DFT results

Q: What does r2SCAN ΔSCF give for Au<sub>In</sub> in c-In<sub>2</sub>O<sub>3</sub> (charge +2, on the In site with 6 O at 2.18 Å, atom: Au with 6 O at 2.03 Å, part of the defect) (remark: such values missed their lab check, which had only other elements; the frozen core may make Au's shifts too large)?
A: The Au 4f BE shift due to initial-state effects, relative to the Au-on-In defect at q = 0 is 3.68 eV.